Computed values

We ran harmonic transition-state theory on r2SCAN+rVV10//rev-vdW-DF2 on the reaction CH3CH2I* → CH2CH2I* + H* on Rh(111) precovered with 5.0 I per nm² (1.01 nm² cell) (remark: the same calculation in rev-vdW-DF2 missed its lab check on clean surfaces' barriers; an adsorbed state may be short-lived; the slab's lower magnetic state isn't used) and found that its log10 of the backward rate constant in s⁻¹ (300 °C, per site at unit coverages) is 8.6. We ran harmonic transition-state theory on optB88-vdW//rev-vdW-DF2 on the reaction MoCp2Cl2* + Al(CH3)2* → MoCp2Cl* + Al(CH3)2Cl* on Mo(110) (remark: the same calculation in rev-vdW-DF2 missed its lab check on barriers; an adsorbate's ring lies on the surface, and has nearly left its metal; only an estimate, as no saddle converged) and found that its log10 of the backward rate constant in s⁻¹ (300 °C, per site at unit coverages) is -20.2. We ran harmonic transition-state theory on r2SCAN+rVV10//rev-vdW-DF2 on the reaction SiCl3N(C(CH3)(NCH(CH3)2))(CH(CH3)2)* → SiCl2N(C(CH3)(NCH(CH3)2))(CH(CH3)2)* + Cl* on Ni/Si-terminated NiSi(010) (axes b < a < c) (remark: the same calculation in rev-vdW-DF2 missed its lab check on barriers) and found that its log10 of the backward rate constant in s⁻¹ (300 °C, per site at unit coverages) is -6.5 and its log10 of the reaction probability per collision from the gas (300 °C) is 0.0. We ran harmonic transition-state theory on RPBE//rev-vdW-DF2 on the surface reaction CH3CH2I_ads → CH2CH2I_ads + H_ads on Ru(0001) with 4.9 × 10¹⁴ cm⁻² of preadsorbed I (simulation cell of 1.02 nm² in the surface plane) (remark: an adsorbed state may be short-lived) and found that its log10 of the backward rate constant in s⁻¹ (300 °C, per site at unit coverages) is 8.5. We ran harmonic transition-state theory on r2SCAN+rVV10//rev-vdW-DF2 on H2O2(ads) → OOH(ads) + H(ads) on Ir(111) at a CO precoverage of 7.8 nm⁻² (simulation cell of 1.03 nm² in the surface plane) (remark: the same calculation in rev-vdW-DF2 missed its lab check on clean surfaces' barriers; the layer rearranges into a higher form than its reference, and a lower one may exist; an adsorbed state may be short-lived) and found that its log10 of the backward rate constant in s⁻¹ (300 °C, per site at unit coverages) is 9.1.